Calculated properties

We ran r2SCAN+rVV10 on the etch step *Al + *OH + HBr(g) → *Al-Br + H2O(g) (HBr turning OH into H2O) on hydroxylated α-Al2O3(0001), with 5.1 terminal OH and 5.1 bridging OH per nm² (1.37 nm² cell) (remark: other bonds change too) and found that its E<sub>HOMO</sub> − E<sub>vac</sub> of the slab (after the step, any gaseous product desorbed) is -6.79 eV, its E<sub>LUMO</sub> − E<sub>vac</sub> of the slab (after the step, any gaseous product desorbed) is -1.83 eV and its change in supercell dipole along the outward surface normal, from the pre-reaction surface to the post-reaction surface free of gaseous products is 0.35 e Å.

When the reaction N-H* + Al(OiPr)3 → N-Al(OiPr)2* + iPrOH (first ligand exchange) on β-phase Si<sub>3</sub>N<sub>4</sub>(0001) at coverages of 6.0 NH<sub>2</sub> nm⁻² and 6.0 NH nm⁻² (1.50 nm² cell) is calculated with r2SCAN+rVV10, the slab HOMO energy vs. vacuum before reaction is -4.24 eV, the position of the initial slab's lowest empty electronic state relative to E<sub>vac</sub> is -0.54 eV and the Δμ<sub>⊥</sub> per cell (TS minus unreacted surface, positive toward vacuum) is -0.10 e Å.

We ran r2SCAN+rVV10 on the etch step (*Ge)(*Si)(*SiH)GeH + HF(g) → (*Si)(*SiH)GeHF + *GeH (HF breaking the Ge-Ge back bond) on Si0.5Ge0.5(100)-(2×1), with one H on each dimer atom (at the Ge that starts bonded to H at 1.54, Si at 2.40, Si at 2.46 and Ge at 2.44 Å, whose 2.44 Å bond breaks, 1.22 nm² cell) (remark: its k-points omit Γ, so the gap may be too wide; one random arrangement of the alloy) and found that its slab HOMO energy vs. vacuum before the reaction step is -5.06 eV and its lowest unoccupied orbital energy of the initial slab on the absolute vacuum scale is -3.38 eV.

When the etch step (*NH)2(*O)SiF + HF(g) + NH3(g) → (*NH)2SiF2 + *OH + NH3(g) (HF breaking the Si-O back bond, with NH3 as the proton's relay; NH in place of two of the site's O neighbours) on α-cristobalite SiO2(101) with 4.9 single silanols per nm² (1.63 nm² cell) is calculated with r2SCAN+rVV10, the slab HOMO energy vs. vacuum before the reaction step is -7.33 eV, the lowest unoccupied orbital energy of the initial slab on the absolute vacuum scale is -1.48 eV, the E<sub>HOMO</sub> − E<sub>vac</sub> of the slab (after the step, any gaseous product desorbed) is -7.15 eV and the E<sub>LUMO</sub> − E<sub>vac</sub> of the slab (after the step, any gaseous product desorbed) is -1.35 eV.